DFT results

| formula | symmetry | case | functional | remark | result |
|---|---|---|---|---|---|
| H/Si(001)-(2×1), H-covered everywhere but the reaction site | - | reaction SiH2Cl2(g) → SiHCl2* + H* (dissociative adsorption) at neighbouring atoms of two dimers in one row (bare Si and bare Si), 2.36 nm² cell | RPBE//r2SCAN+rVV10 | not checked against measurements | adsorption energy prior to reaction, negative for binding 0.10 eV; reaction energy with the separated reactants as the zero of energy, to the product -1.88 eV |
| quartz (silica) | P3_221 | Ir dopant on a Si site, net spin 2 μB at charge -3 and 1 μB at charge -4 | r²SCAN | the spin is unsure; an unsure charge correction; such energies were too low in their lab check | vertical electron photoionization energy of the defect in charge state -4 1.02 eV; vertical emission energy for radiative capture of a hole by the defect in charge state -4 5.59 eV |
| I4/mmm Pt2Si(112) with one adsorbed O atom per cell | - | 137 Å² surface cell | r2SCAN + Boltzmann transport | this method missed its lab check on pure metals | diffuse scattering fraction 1 - p (0 for specular scattering) 0.805; Δρ·d per surface, thick-film limit, averaged over current directions 24.15 μΩ cm nm; thickness-normalized surface resistivity contribution, Δρ·t per surface, thick film, [11-1] current direction 19.56 μΩ cm nm; thickness-normalized surface resistivity contribution, Δρ·t per surface, thick film, [1-10] current direction 28.73 μΩ cm nm; per-defect diffuse scattering cross section 2.3 Å²; Δ(ρd) at 1 defect/nm², relative to the clean surface 0.68 μΩ cm nm |
| gas-phase reaction Co(dmae)3 → Co(dmae)2 + dmae | - | dmae: 2-dimethylaminoethoxo | a collision-limit estimate on ωB97M(2)//PBE0-D3(BJ) | not checked against measurements; a ground state's spin is unsure | log10 of an upper bound on the high-pressure rate constant in s⁻¹ at 200 °C 2.8; log10 of an upper bound on the high-pressure rate constant in s⁻¹ at 300 °C 5.9; log10 of an upper bound on the high-pressure rate constant in s⁻¹ at 400 °C 8.1 |
| gallium arsenide | - | Cl interstitial | r²SCAN | - | Bader charge of the Cl atom in charge state +1 -0.59 e; Bader charge of the Cl atom in charge state -1 -0.76 e |
| cubic diamond (carbon) | - | substitutional As dopant, charge 0, spin 1/2, about C3v symmetry, nucleus: C with 4 C at 1.54 Å, 6.13 Å from the atom with the most spin | HSE | the cell is far too small for this state | smallest-magnitude principal value of the ¹³C hyperfine tensor 23.8 MHz; intermediate-magnitude principal value of the ¹³C hyperfine tensor 23.8 MHz; principal ¹³C hyperfine coupling constant of largest magnitude 23.8 MHz; core contribution to A_iso(¹³C) 0.62 MHz |
| amorphous form of InGaZnO4 | - | Zn atom (bonded to 4 O at 1.89 to 2.01 Å) (the higher in coupling of 2 such), defect-free, quenched sample 6 | HSE06 on r2SCAN geometries | such values missed their lab check; a learned potential made the glass | ⁶⁷Zn quadrupole coupling constant (C_Q) 29.3 MHz |
| (CH3)3CN-precovered Mo(110) (1.7 (CH3)3CN per nm²) with adsorbed H2 | - | 1.75 nm² cell | optB88-vdW//rev-vdW-DF2 | the same calculation in rev-vdW-DF2 missed its lab check on clean surfaces; it may split as it lands; the clean surface's cell may differ in width | weakening of adsorption relative to the clean surface (positive if weaker) 0.01 eV |
| pair of neutral Li and Ba atoms in vacuum | - | lowest electronic state found, head-on collision, by centre-of-mass energy | scalar-relativistic LDA | not checked against measurements | classical turning point at 1000 eV 0.3447 Å; classical turning point at 3000 eV 0.2103 Å |
| the reaction NbCl* + H* → Nb* + HCl* on Si-terminated NbSi2(10-12) | - | - | harmonic transition-state theory on RPBE//rev-vdW-DF2 | - | log10 of the forward rate constant in s⁻¹ at 200 °C, per site at unit coverages -15.8; log10 of the forward rate constant in s⁻¹ at 300 °C, per site at unit coverages -10.8; log10 of the forward rate constant in s⁻¹ at 400 °C, per site at unit coverages -7.2 |
| an O vacancy near the interface of amorphous Al2O3 on amorphous SiO2 | - | 2.1 Å into the amorphous Al2O3 from interface 1 | r²SCAN | one site in one model; an unsure charge correction; a lower structure may be missing; the same calculation in HSE06 missed its lab check | Et − Ev (+2/0), a-Al2O3 2.96 eV |
| acid dissociation C2HO4⁻ ⇌ C2O4²⁻ + H⁺ in aqueous solution | - | ligand, in any protonation state: oxalate | r2SCAN-D4/SMD//B3LYP-D4 with no outer waters and a literature proton hydration energy | the same calculation in ωB97M-V/SMD missed its lab check; the method's mean absolute error on like measurements is 3.4 log units | pK_a at 25 °C 9.3 |